First-principles data

crystal; system; theory; remark; thermodynamic transition level ε(+3/+2) relative to the valence band maximum of amorphous In₂O₃ [eV]; thermodynamic transition level ε(+1/0) relative to the valence band maximum of amorphous In₂O₃ [eV]; thermodynamic transition level ε(0/-1) relative to the valence band maximum of amorphous In₂O₃ [eV]
In vacancy with 2 added H atoms near the amorphous HfO₂/amorphous In₂O₃ interface; a-In₂O₃ side of interface 1, d = 3.0 Å; TASK; "one site in one model; a metastable level in HSE06; the glass itself may hold the carrier; includes a wider rearrangement of the stack; the same calculation in HSE06 missed its lab check"; 0.83; 1.77; 0.80